Computed values

rVV10 run on Ge2SbInTe5 (space group #156), P3m1 chemical order, 20% hetero-pairs finished: volume = 31.1 Å³ per atom